* interstitial oxygen near the interface between amorphous La$_{2}$O$_{3}$ and the underlying amorphous SiO$_{2}$, interface 2, 4.8 Å into a-SiO$_{2}$, charge 0: bonded to 1 O + 1 Si, charge -2: bonded to 2 Si: HISS (remark: one site in one model; shallow levels aren't counted; includes a wider rearrangement of the stack; the defect moves or rebonds away from this site; its depth differs with its charge) stable charge with the Fermi level at the VBM of amorphous La2O3 0.00 e, stable charge with the Fermi level at the CBM of amorphous La2O3 -2 e
* α-cristobalite SiO2(101) with 4.9 single silanols per nm², band of the bend of OH bonded to Si (mixed with the Si-O stretch of OH bonded to Si; the lower in wavenumber of 2 such; 2 modes per cell) at the reacting site after the step Hf-O-H* + AlMe3 → Hf-O-AlMe2* + CH4 (earlier: HfCl4 binds at O-H and loses Cl as HCl, then H2O replaces the grafted group's Cl with OH, releasing HCl (three times)), 1.6 nm² cell: DFT (PBEsol) (remark: not checked against measurements; the product may have lower forms; rough, from few k-points) infrared intensity (per cell, summed over both in-plane directions) 200 km/mol
* transition state for diffusion of C into the TiN(100) surface, carbon coverage 1.4 nm⁻², connecting the most favorable sites on the surface and at most 2.15 Å beneath it: rev-vdW-DF2 largest displacement of a host atom 1.20 Å, strain energy of the host lattice 3.10 eV
* monoclinic ZrO$_{2}$, $\mathrm{C_{O}}$-$\mathrm{C_{O}}$, charge +1, spin 1/2, on the O site with 3 Zr at a mean 2.09 Å and the O site with 3 Zr at a mean 2.09 Å, about C1 symmetry, nucleus: Zr with 6 O at 2.06 to 2.22 Å and 1 C at 2.38 Å, 2.38 Å from the atom with the most spin: PBEsol on HSE06 geometries (remark: hardly checked against measurements for such a metal; the orbital term is left out, and may be large; the isotropic part lacks core polarization) axial ⁹¹Zr hyperfine coupling b (A∥ = a + 2b) -2.75 MHz